| Crystal | Symmetry | System | Functional | Remark | Result | experiment |
|---|---|---|---|---|---|---|
| tetragonal HfTaAg | P4/nmm | - | r2SCAN | - | mean atomic volume 18.8 Å³/atom | - |
| Zn4SSe3 | Cm | neutral Se vacancy (site 3 of 3), 32-atom cell | r2SCAN | - | average outward displacement of the defect's nearest neighbors -0.281 Å; maximum displacement of a host atom from its unrelaxed position 0.647 Å | - |
| HfCrRuAl | F-43m | (110) surface, 6.6 Å film | AM05 | - | WF 4.04 eV | - |
| Hg3ZnS4 | Cm | (010) surface, 6.1 Å film | r2SCAN | - | ionization energy 5.90 eV | - |
| AuCu3-type YTl₃ | Pm3̄m | (111) face, 8.1-Å-thick slab | r2SCAN | - | γ_surf 0.62 J/m^2 | - |
| rhombohedral Bi₂Se₃ | R3̄c | (0001) face, 9.7-Å-thick slab | MS-PBEl | doubtful: it includes the strain energy of another functional's geometry | γ_surf 0.23 J/m^2 | - |
| monoclinic BiSb₅Se₉ | Cm | - | PET-OMat-S+D3(BJ) (machine-learned potential) | - | bulk modulus 39 GPa | - |
| monoclinic Mg₄SnSiO₈ | C2/m | neutral vacancy on the oxygen sublattice (V_O) (next to 3 Mg and 1 Si), 28-atom cell, μi = μi(pure element) | HSE06 | - | energy of formation 6.53 eV | - |
| 4H-Ag | - | (112̄0) face, 8.6-Å-thick slab | HSE03 | doubtful: it includes the strain energy of another functional's geometry | γ_surf 0.83 J/m^2 | Ag (Fm-3m): mean surface energy 1.14 J/m² (crystal-vapor) |
| TaAs | P63/mmc | (10-10) surface, 17.3 Å film | HSE06 | - | WF 4.44 eV | - |
| rhombohedral RbLi₂YCl₆ | R3̄ | neutral lithium interstitial (Liᵢ), simulation box of 40 atoms | r2SCAN+D3(BJ)-ATM | - | total spin magnetic moment of the cell 1 μ_B; largest local magnetic moment (spin contribution) 0.165 μ_B | - |
| gamma2-Mn₅Al₈ | R3m | zinc substituting for manganese (Zn_Mn) (next to 6 Al and 6 Mn), sublattice concentration 1/10 | r2SCAN+rVV10 | doubtful: it includes the strain energy of another functional's geometry | energy of substitution 0.45 eV | - |
| rhombohedral SrPtAl₂ | R3̄m | (112̄0) face, 4.3-Å-thick slab | HSE06 | - | electronic density of states near the Fermi level (within about 0.2 eV) 0.489 states/eV per atom | - |
| Hf4GaGeC2 | P-6m2 | - | MACE-MPA-0 (machine-learned potential) | - | frequency of the lowest Γ-point optical mode (negative values denote imaginary frequencies) 55.11 1/cm | - |
| monoclinic ThTlTe₂Br | P2₁/m | (100) face, 9.1-Å-thick slab | r2SCAN+SOC | - | ionization energy 5.99 eV | - |
| MgBe3Ge4P8 | C2 | - | evGW@r2SCAN | - | photon energy at which the absorption coefficient reaches 10 μm⁻¹ 3.062 eV; reflectance at 589 nm 28.58 %; RI at 589 nm 3.297; 589 nm extinction coefficient 0.005; RI at 193 nm 2.119; 193 nm extinction coefficient 2.937 | - |
| Fe5Sn | P-3m1 | (10-10) surface, 14.2 Å film | HSE06 | doubtful: it includes the strain energy of another functional's geometry | γ_surf 1.90 J/m^2 | - |
| monoclinic Pb₂CoWO₆ | C2/m | vanadium substituting for tungsten, sublattice concentration 1/4 | r2SCAN | not the ground state | cell length a 9.696 Å; lattice parameter b 5.581 Å; c 5.634 Å; doped-site bond distance d_avg, averaged over the 6 nearest neighbours 1.898 Å; relative change in volume per atom -2.083 % | - |
| cubic Pb₂SiGeO₆ | Fm3̄m | - | MACE-MPA-0 (machine-learned potential) | - | E_f -1.67 eV per atom | - |
| V3W2Mo3 | Immm | (100) surface, 4.6 Å film | HSE06 | - | calculated electronic band gap 0.00 eV | - |
| tetragonal ScZr₉In₂ | P4/mmm | - | LDA | - | electronic density of states near the Fermi level (within about 0.4 eV) 1.154 states/eV per atom | - |
| monoclinic Ba₂TaN₃ | C2/c | (001) face, 13.2-Å-thick slab | HSE12s | - | calculated minimum direct band gap 2.836 eV | - |
| Si2CSn | Fmm2 | (100) surface, 5.5 Å film | HISS | - | calculated electronic band gap 0.89 eV | - |
| trigonal BaLaPd₂Ga₂ | P3̄m1 | - | PBEsol | - | electronic density of states near the Fermi level (within about 0.2 eV) 0.706 states/eV per atom | - |
| In2Ga2BAs5 | Cm | (010) surface, 5.9 Å film | r2SCAN | - | γ_surf 0.60 J/m^2 | - |
| tetragonal Nb₃W₄Mo | P4/mmm | neutral vacancy on the niobium sublattice (V_Nb) (site 2 of 2), 32-atom cell, μi = μi(pure element) | r2SCAN | - | energy of formation 5.15 eV | - |
| tetragonal CuAl₂Se₄ | I4̄2m | - | PBEsol | - | E_f -0.59 eV per atom | - |
| tetragonal Ta₅W₄Ru | P4/mmm | (110) face, 6.8-Å-thick slab | PBEsol | - | WF 4.86 eV | - |
| tetragonal La₃Zn₂Al | P4/mmm | (110) face, 7.8-Å-thick slab | PBEsol | - | γ_surf 0.92 J/m^2 | - |
| monoclinic Rh₅Cu | C2/m | - | r2SCAN | - | cell length a 8.425 Å; lattice parameter b 3.775 Å; c 5.351 Å; crystal density 11.90 g cm⁻³; mean nearest-neighbour distance 2.655 Å; angle between the a and c axes of the conventional cell 108.6 deg | - |
| rhombohedral Ac₂SH₄ | R3̄m | bromine substituting for sulfur (Br_S), sublattice concentration 1/7 | HSE06 | - | calculated maximum bandgap in the neighbourhood of the Fermi energy 3.505 eV; calculated E_gap (HOMO-LUMO) 0.000 eV | - |
| Li2O | Pnma | Re substituting for Li (3-fold site), 12.5% Re | r2SCAN | - | doped-site bond distance d_avg, averaged over the 3 nearest neighbours 2.122 Å; relative change in volume per atom 21.78 % | - |